## epsilon-FeSi-type nickel monosilicide(001) surface, t_film = 6.8 Å
r2SCAN results
remark: doubtful: it includes the strain energy of another functional's geometry
γ_surf: 1.0 J m⁻²

## FeSi-type RuGe(001) surface, t_film = 4.8 Å
LDA results
γ_surf: 1.6 J m⁻²

## Cr3S4-type FeTi2S4 (C2/m), (001) surface, 10.5 Å film
SevenNet-0 (machine-learned potential) results
γ_surf: 0.4 J m⁻²

## ZrTiNbN3 (P3m1), (11-20) surface, 7.7 Å film
r2SCAN results
remark: doubtful: it includes the strain energy of another functional's geometry
γ_surf: 2.6 J m⁻²

## Ti4Al2CN (P-3m1), (11-20) surface, 4.5 Å film
r2SCAN results
remark: doubtful: it includes the strain energy of another functional's geometry
γ_surf: 2.5 J m⁻²

## hafnium monophosphide (HfP) (Fm-3m), (001) facet, t_film = 15.7 Å
LDA results
remark: doubtful: it includes the strain energy of another functional's geometry
γ_surf: 1.1 J m⁻²

## orthorhombic zinc silicon nitride(100) surface, t_film = 10.6 Å
PET-OMat-S (machine-learned potential) results
γ_surf: 1.8 J m⁻²

## PdIr (R-3m), (10-11) surface, 7.1 Å film
RPBE results
remark: doubtful: it includes the strain energy of another functional's geometry
γ_surf: 1.9 J m⁻²

## Ge2STe(010) surface (Cm), t_film = 12.1 Å
SevenNet-l3i5 (machine-learned potential) results
γ_surf: 0.2 J m⁻²

## MnSbS2Br (C2/m), (010) surface, 3.8 Å film
PBE results
remark: doubtful: it includes the strain energy of another functional's geometry
γ_surf: 0.2 J m⁻²

## Al2EuSi2(11-20) surface (P-3m1), t_film = 8.4 Å
PET-OMat-S (machine-learned potential) results
γ_surf: 0.9 J m⁻²

## ThCr2Si2-type Pd2BaAs2(100) surface, t_film = 6.7 Å
SevenNet-l3i5 (machine-learned potential) results
γ_surf: 0.5 J m⁻²

## strontium monosilicide (SrSi) (Cmcm), (100) facet, t_film = 4.7 Å
PET-MAD-S 1.6 (machine-learned potential) results
γ_surf: 0.9 J m⁻²

## Al3As2Bi(100) surface (I-4m2), t_film = 6.2 Å
PBE results
remark: doubtful: it includes the strain energy of another functional's geometry
γ_surf: 0.6 J m⁻²

## Hf2Si (I4/mcm), (100) surface, 9.7 Å film
MACE-MPA-0 (machine-learned potential) results
γ_surf: 2.5 J m⁻²

## defect stannite zinc indium selenide(101) surface, t_film = 5.2 Å
PBE results
γ_surf: 0.3 J m⁻²